Calculated properties

The reaction NH2* + BuSH → SBu* + NH3 (BuSH = butanethiol) on α-cristobalite SiO2(101) with 4.9 NH2 per nm² (1.63 nm² cell, gas at 10 Pa) was studied in transition-state theory on ωB97M-V//r²SCAN+rVV10 (remark: r2SCAN+rVV10 missed its lab check on sticking probabilities; a higher saddle may lie on the way; the slab has a lower form; the surface is metastable, as it has a lower form), where its k_B T² d ln k/dT for the reaction from the adsorbed state at 250 °C equals 1.14 eV, its common logarithm of the forward reaction rate coefficient (per second, from the adsorbed state) at 250 °C equals -0.2, its lg(k_rev/s⁻¹), T = 250 °C equals 10.6 and its log10 of the reactive sticking probability at 250 °C equals -11.8.

The reaction O-H* + Ru(tmm)(CO)3 → O-Ru(CO)3(tmm·H)* (Ru(tmm)(CO)3 = tricarbonyl(trimethylenemethane)ruthenium) at a full inhibitor layer of bis(dimethylamino)dimethylsilane (bound by SiMe2(NMe2)2 + H* → SiC4H12N* + C2H7N; 1.7 per nm²), less one molecule per cell, on amorphous HfO2 with 6.7 OH per nm² (1.19 nm² cell, gas at 10 Pa) was studied in transition-state theory on ωB97M-V//r²SCAN+rVV10 (remark: not checked against measurements; one patch of a glass that a learned potential made; with estimated vibrations), where its k_B T² d ln k/dT for the reaction from the adsorbed state at 250 °C equals 1.67 eV, its common logarithm of the forward reaction rate coefficient (per second, from the adsorbed state) at 250 °C equals -4.4, its lg(k_rev/s⁻¹), T = 250 °C equals 1.9 and its log10 of the site-normalized forward reaction rate in s⁻¹ at 250 °C, treating the reaction as irreversible equals -8.2.

The reaction MoCl4* + H2 → MoHCl3* + HCl on β-Si3N4(0001) with 6.0 OH and 6.0 NH per nm², carrying the product of O-H* + MoCl5 → O-MoCl4* + HCl (1.50 nm² slab cell, gas phase at 10 Pa) was studied in transition-state theory on r²SCAN+rVV10 (remark: not checked against measurements; the precursor's own reaction is doubtful; the slab has a lower form), where its k_B T² d ln k/dT for the reaction from the adsorbed state at 250 °C equals 0.93 eV, its log₁₀ of the Arrhenius prefactor for the surface reaction starting from the adsorbed state, in s⁻¹, at 250 °C equals 8.5, its common logarithm of the forward reaction rate coefficient (per second, from the adsorbed state) at 250 °C equals -0.4, its lg(k_rev/s⁻¹), T = 250 °C equals 9.0, its E_a for desorption of the gaseous product (Arrhenius, 250 °C) equals 0.29 eV and its log10 of the prefactor of desorption of the gaseous product in s⁻¹ at 250 °C equals 15.0.

Within transition-state theory on HSE06-D3(BJ)//r²SCAN+rVV10, the reaction O-H* + MoOCl4 → O-MoOCl3* + HCl at a full inhibitor layer of bis(dimethylamino)dimethylsilane (bound by SiMe2(NMe2)2 + H* → SiC4H12N* + C2H7N; 1.8 per nm²), less one molecule per cell, on amorphous Al2O3 film surface with an areal OH density of 7.2/nm² (1.11 nm² slab cell, gas phase at 10 Pa) (remark: not checked against measurements; one patch of a glass that a learned potential made; the slab has a lower form; with estimated vibrations) is found to have a k_B T² d ln k/dT for the reaction from the adsorbed state at 400 °C of 0.29 eV, a common logarithm of the forward reaction rate coefficient (per second, from the adsorbed state) at 400 °C of 11.0 and a log10 of the reactive sticking probability at 400 °C of 0.0.

The reaction [C6H6N]* + MoCl5 → Cl* + [C6H6N]MoCl4* at a full inhibitor layer of aniline (bound by aniline + OH* → C6H6N* + H2O; 3.9 per nm²) on amorphous Ta2O5 with 4.7 OH per nm² (1.27 nm² cell, gas at 10 Pa) was studied in transition-state theory on HSE06-D3(BJ)//r²SCAN+rVV10 (remark: not checked against measurements; from a constrained structure, not a true saddle; its electronic state is in doubt; one patch of a glass that a learned potential made; the adsorbed precursor is ionized, so this holds only at about one per cell; the slab has a lower form; the top may be a constrained point on the way into the layer; with estimated vibrations), where its k_B T² d ln k/dT for the reaction from the adsorbed state at 400 °C equals 0.60 eV, its common logarithm of the forward reaction rate coefficient (per second, from the adsorbed state) at 400 °C equals 8.1 and its log10 of the site-normalized forward reaction rate in s⁻¹ at 400 °C, treating the reaction as irreversible equals 2.3.

Within transition-state theory on optB88-vdW//r²SCAN+rVV10, the reaction Hf(MeCp)2Me2 → C14H19Hf* + H* (by C-H scission; Hf(MeCp)2Me2 = dimethylbis(methylcyclopentadienyl)hafnium) at a full inhibitor layer of aniline (bound by aniline → C6H6N* + ½ H2; 2.0 per nm²) on clean (110) surface of tungsten (1.48 nm² slab cell, gas phase at 10 Pa) (remark: not checked against measurements; an unconfirmed saddle; with estimated vibrations) is found to have a k_B T² d ln k/dT for the reaction from the adsorbed state at 250 °C of 0.74 eV, a common logarithm of the forward reaction rate coefficient (per second, from the adsorbed state) at 250 °C of 4.2, a lg(k_rev/s⁻¹), T = 250 °C of 1.9 and a log10 of the reactive sticking probability at 250 °C of -4.0.

The reaction O-H* + Ru(cymene)(chd) → O-Ru(chd)(cymene·H)* (Ru(cymene)(chd) = (1,3-cyclohexadiene)(p-cymene)ruthenium) on a-WO3 surface (4.1 OH nm⁻²) representing the native oxide of tungsten (1.46 nm² slab cell, gas phase at 10 Pa) was studied in transition-state theory on HSE06-D3(BJ)//r²SCAN+rVV10 (remark: r2SCAN+rVV10 missed its lab check on sticking probabilities; a lower path may exist; an electron probably moves on adsorption; its electronic state is in doubt; one patch of a glass that a learned potential made; the adsorbed molecule is an ion), where its k_B T² d ln k/dT for the reaction from the adsorbed state at 250 °C equals 1.89 eV, its common logarithm of the forward reaction rate coefficient (per second, from the adsorbed state) at 250 °C equals -4.7 and its log10 of the site-normalized forward reaction rate in s⁻¹ at 250 °C, treating the reaction as irreversible equals -8.5.

Within transition-state theory on optB88-vdW//r²SCAN+rVV10, the reaction BuCN → C5H8N* + H* (by C-H scission; BuCN = pentanenitrile) on clean (110) surface of molybdenum (1.12 nm² slab cell, gas phase at 10 Pa) (remark: r2SCAN+rVV10 missed its lab check on sticking probabilities) is found to have a k_B T² d ln k/dT for the reaction from the adsorbed state at 250 °C of 0.71 eV, a common logarithm of the forward reaction rate coefficient (per second, from the adsorbed state) at 250 °C of 5.4, a lg(k_rev/s⁻¹), T = 250 °C of 5.9 and a log10 of the reactive sticking probability at 250 °C of 0.0.

Within transition-state theory on r²SCAN+rVV10, the reaction Ru(EtCp)(NC4H4) → Ru(EtCp)* + NC4H4* (Ru(EtCp)(NC4H4) = (ethylcyclopentadienyl)(pyrrolyl)ruthenium) at a full inhibitor layer of (dimethylamino)trimethylsilane (bound by SiMe3(NMe2) → SiC5H14N* + ½ H2; 1.9 per nm²), less one molecule per cell, on clean (0001) surface of ruthenium (1.57 nm² slab cell, gas phase at 10 Pa) (remark: not checked against measurements; from a constrained structure, not a true saddle; with estimated vibrations) is found to have a k_B T² d ln k/dT for the reaction from the adsorbed state at 250 °C of 0.94 eV, a log₁₀ of the Arrhenius prefactor for the surface reaction starting from the adsorbed state, in s⁻¹, at 250 °C of 13.1, a common logarithm of the forward reaction rate coefficient (per second, from the adsorbed state) at 250 °C of 4.0, a lg(k_rev/s⁻¹), T = 250 °C of 3.0 and a log10 of the site-normalized forward reaction rate in s⁻¹ at 250 °C, treating the reaction as irreversible of 3.8.

The reaction Hf(OtBu)4 → C16H35HfO4* + H* (by C-H scission; Hf(OtBu)4 = tetrakis(tert-butoxo)hafnium) on clean (111) surface of copper (1.48 nm² slab cell, gas phase at 10 Pa) was studied in transition-state theory on optB88-vdW//r²SCAN+rVV10 (remark: r2SCAN+rVV10 missed its lab check on sticking probabilities), where its k_B T² d ln k/dT for the reaction from the adsorbed state at 250 °C equals 1.28 eV, its common logarithm of the forward reaction rate coefficient (per second, from the adsorbed state) at 250 °C equals 0.3, its lg(k_rev/s⁻¹), T = 250 °C equals 7.9 and its log10 of the reactive sticking probability at 250 °C equals -9.3.

The reaction C4H12NOSi* + H2 → C4H13NOSi + H* at a full inhibitor layer of bis(dimethylamino)dimethylsilane (bound by SiMe2(NMe2)2 + H* → SiC4H12N* + C2H7N; 2.3 per nm²) on monoclinic ZrO2(-111), hydroxylated (4.5 bridging OH per nm²) (1.33 nm² slab cell, gas phase at 10 Pa) was studied in transition-state theory on HSE06-D3(BJ)//r²SCAN+rVV10 (remark: r2SCAN+rVV10 missed its lab check on layers' densities and losses; a higher saddle may lie on the way; with estimated vibrations), where its k_B T² d ln k/dT for the reaction from the adsorbed state at 250 °C equals 1.72 eV, its common logarithm of the forward reaction rate coefficient (per second, from the adsorbed state) at 250 °C equals -5.0, its lg(k_rev/s⁻¹), T = 250 °C equals 12.5 and its log10 of the reactive sticking probability at 250 °C equals -23.0.

Within transition-state theory on r²SCAN+rVV10, the reaction Ru(PhEt)(Et-chd) → Ru(PhEt)* + Et-chd* (Ru(PhEt)(Et-chd) = (1-ethyl-1,4-cyclohexadiene)(ethylbenzene)ruthenium) at a full inhibitor layer of 3-hexyne (bound by hexyne → C6H9* + ½ H2; 2.8 per nm²), less one molecule per cell, on clean TiN(100) surface (1.78 nm² slab cell, gas phase at 10 Pa) (remark: not checked against measurements; a spectator ligand has slipped on or left its metal; from a constrained structure, not a true saddle; with estimated vibrations) is found to have a k_B T² d ln k/dT for the reaction from the adsorbed state at 250 °C of 2.20 eV, a log₁₀ of the Arrhenius prefactor for the surface reaction starting from the adsorbed state, in s⁻¹, at 250 °C of 13.9, a common logarithm of the forward reaction rate coefficient (per second, from the adsorbed state) at 250 °C of -7.3, a lg(k_rev/s⁻¹), T = 250 °C of -12.4 and a log10 of the reactive sticking probability at 250 °C of -17.4.

The reaction BuSH → SBu* + H* (by S-H scission; BuSH = butanethiol) on 2×1-reconstructed Ge(100) with both atoms of each dimer terminated by one H apiece (1.28 nm² slab cell, gas phase at 10 Pa) was studied in transition-state theory on rev-vdW-DF2//r²SCAN+rVV10 (remark: this method missed its lab check on sticking probabilities), where its k_B T² d ln k/dT for the reaction from the adsorbed state at 250 °C equals 1.14 eV, its common logarithm of the forward reaction rate coefficient (per second, from the adsorbed state) at 250 °C equals 1.3, its lg(k_rev/s⁻¹), T = 250 °C equals 1.9 and its log10 of the site-normalized forward reaction rate in s⁻¹ at 250 °C, treating the reaction as irreversible equals -8.5.

The reaction Si-H* + PH3 → Si-PH2* + H2 on Si(110), with one H on each top Si atom (1.25 nm² cell, gas at 10 Pa) was studied in transition-state theory on r²SCAN+rVV10 (remark: this method missed its lab check on sticking probabilities; with estimated vibrations), where its k_B T² d ln k/dT for the reaction from the adsorbed state at 250 °C equals 2.04 eV, its log₁₀ of the Arrhenius prefactor for the surface reaction starting from the adsorbed state, in s⁻¹, at 250 °C equals 10.9, its common logarithm of the forward reaction rate coefficient (per second, from the adsorbed state) at 250 °C equals -8.7, its lg(k_rev/s⁻¹), T = 250 °C equals -6.8 and its log10 of the reactive sticking probability at 250 °C equals -21.8.

The reaction O-H* + Ru(tmm)(CO)3 → O-Ru(CO)3(tmm·H)* (Ru(tmm)(CO)3 = tricarbonyl(trimethylenemethane)ruthenium) at a full inhibitor layer of (dimethylamino)trimethylsilane (bound by SiMe3(NMe2) + H* → SiC3H9* + C2H7N; 2.8 per nm²) on Cu2O(100) with 5.6 bridging OH per nm² (a model of copper's native oxide) (1.43 nm² cell, gas at 10 Pa) was studied in transition-state theory on optB88-vdW//r²SCAN+rVV10 (remark: not checked against measurements; from a constrained structure, not a true saddle; with estimated vibrations), where its k_B T² d ln k/dT for the reaction from the adsorbed state at 250 °C equals 3.92 eV, its common logarithm of the forward reaction rate coefficient (per second, from the adsorbed state) at 250 °C equals -24.9 and its log10 of the reactive sticking probability at 250 °C equals -39.2.

The reaction Cl* + SiH3Me → H* + SiH2MeCl (SiH3Me = methylsilane) on Cl/Si0.5Ge0.5(100)-(2×1) (two Cl per dimer, one on each atom) (1.22 nm² slab cell, gas phase at 10 Pa) was studied in transition-state theory on r²SCAN+rVV10 (remark: this method missed its lab check on sticking probabilities; one random arrangement of the alloy), where its k_B T² d ln k/dT for the reaction from the adsorbed state at 250 °C equals 1.21 eV, its log₁₀ of the Arrhenius prefactor for the surface reaction starting from the adsorbed state, in s⁻¹, at 250 °C equals 11.0, its common logarithm of the forward reaction rate coefficient (per second, from the adsorbed state) at 250 °C equals -0.6, its lg(k_rev/s⁻¹), T = 250 °C equals -0.8 and its log10 of the reactive sticking probability at 250 °C equals -14.2.